DFT results

r²SCAN+D4 gives monoclinic W₆PoSe₅S₆ [C2/m, monoclinic] an incompressibility of 51 GPa.
PBEsol+U+V (U and V by linear response) gives rhombohedral NiMnO₂ [R3̄m, rhombohedral] (element: Mn) a maximum atomic moment m_max within PBEsol+U+V of 4.22 μ_B.
r²SCAN+U gives rhombohedral Pb₂HfO₄(0001) [R3̄m, rhombohedral] an ionisation energy of 4.59 eV.
r²SCAN predicts that hexagonal Y₅Si₃C [P6₃/mcm, hexagonal] has a volume of 22.2 A^3/atom.
r²SCAN gives cubic Ba₂PbHfO₆ [Fm3̄m, cubic] a formation energy of -2.79 eV/atom.
r²SCAN gives tetragonal ScTiRh₂SbTe [P4̄m2, tetragonal] a theoretical Eg^dir of 1.12 eV and a theoretical SOC-corrected band gap of 0.70 eV.
r²SCAN+U+rVV10 predicts that MnSeO4 [R-3] has a net magnetization of 0.00 Bohr magnetons per atom.
r²SCAN gives the point defect Nᵢ in orthorhombic Hf₅PdGe₂ [Cmcm, orthorhombic] a binding energy of an extra nitrogen atom to the host lattice of 4.09 eV, a relaxation volume Ω_rel of an interstitial nitrogen atom of -2.4 Å³ and a N-induced change in net cell magnetic moment (one atom added) of 0.00 μ_B.